We ran r²SCAN on Y$_4$BSeS$_2$ in #74 (Imma ordered phase, 46% dissimilar pairs) and found that its formation energy is -1.83 eV per atom.
When SnBi$_2$Zr$_3$ in #63 is calculated with LDA (remark: doubtful: it includes the strain energy of another functional's geometry), the formation energy is -0.44 eV per atom.
We ran r²SCAN on Na3Al3Ga2N6 in P-6 and found that its mean density of states in a window of roughly ±0.4 eV centred on E$_F$ is 0.212 states/eV per atom.
We ran PBE0-1/3 on silicon diselenide in #14 (-3% uniaxial strain parallel to [010]) and found that its calculated band gap E$_g$ is 4.47 eV. When unstrained SiSe2 (phase not stated) is measured, the band gap is 2.4 eV.
When Mg$_5$OSe$_4$ in #71 is calculated with MS2, the effective mass of electrons is 0.22 m0.
When Zn$_4$RuY in #216 is calculated with PET-OMAD-S (machine-learned potential), the V/N is 15.0 Å³ per atom.
When Ta8Ge in I4/mmm (on the lattice of Ta8In) is calculated with r²SCAN, the mean density of states in a window of roughly ±0.2 eV centred on E$_F$ is 0.906 states/eV per atom, the c$_{11}$ is 143.5 GPa, the c$_{12}$ is 221.5 GPa, the c$_{13}$ is 145.3 GPa, the c$_{33}$ is 231.2 GPa and the c$_{44}$ is 69.65 GPa.
When AuMo$_4$GeC$_2$ in #187 is calculated with LDA, the mean density of states in a window of roughly ±0.2 eV centred on E$_F$ is 0.566 states/eV per atom.
When GaHfSc in #129 (fixed ScHfSn cell) is calculated with GGA-PBEsol, the mean density of states in a window of roughly ±0.2 eV centred on E$_F$ is 0.907 states/eV per atom.
When TaSr$_2$NO$_3$ in #71 (ε$_{biax}$ = +1.5% in the (001) plane) is calculated with HSE06, the distance from nitrogen to the furthest atom in its first coordination sphere is 2.057 Å and the (001) out-of-plane strain is -0.893 %.
When BiAlSe in #11 is calculated with r2SCAN+rVV10, the calculated band gap E$_g$ is 0.78 eV.
When BiAgRb$_2$Br$_6$ in #225 (-2% uniaxial strain parallel to [111]) is calculated with r²SCAN, the unit cell dimension a is 11.26 Å, the crystallographic density D$_x$ is 4.499 g/cm3, the average nearest-neighbor distance is 3.022 Å, the shortest Ag–neighbor distance in the first coordination shell is 2.787 Å, the distance from silver to the furthest atom in its first coordination sphere is 2.787 Å and the avg. transverse strain ε$_T$ is 0.772 %.